Simulation summary

Task: estimate the DFT-HSE06 result for the (11$\bar{2}$0) surface plane of Co$_{4}$PdNi (space group P3m1, trigonal) (d$_{slab}$ = 7.6 Å).
Answer: calculated band-gap energy 0.0 eV

Q: What does DFT-PBEsol give for the (0001) surface plane of Ag$_{4}$Cu (space group R$\bar{3}$m, rhombohedral) (d$_{slab}$ = 11.4 Å)?
A: The calculated band-gap energy is 0.0 eV.

Q: What does DFT-HSE06 give for a thin film exposing the (110) face of HfZrCSi (about 12 Å thick, orientation given in the ordered crystal's axes, with titanium in place of the outermost silicon)?
A: The calculated band-gap energy is 0.0 eV.

Q: What does DFT-HSE06 give for the (110) surface plane of Sc$_{3}$CoZn$_{2}$ (space group P4/mmm, tetragonal) (d$_{slab}$ = 4.5 Å)?
A: The calculated band-gap energy is 0.0 eV.

Task: estimate the r²SCAN+rVV10 result for the (100) surface of AgNi2GaF8 (space group Cmmm) (10.0 Å film).
Answer: calculated band-gap energy 0.7 eV

Q: What does DFT-HSE06 give for Fr$_{4}$HgAsP (space group P2$_{1}$/m, monoclinic)?
A: The calculated band-gap energy is 0.8 eV.

Task: estimate the DFT-r2SCAN result for the (11$\bar{2}$0) surface plane of SrCaAg$_{2}$As$_{2}$ (space group P$\bar{3}$m1, trigonal) (d$_{slab}$ = 4.5 Å).
Answer: calculated band-gap energy 0.5 eV

Q: What does B1WC give for Mg$_{3}$ZnS$_{3}$Te (space group Pmm2, orthorhombic)?
A: The calculated band-gap energy is 2.2 eV.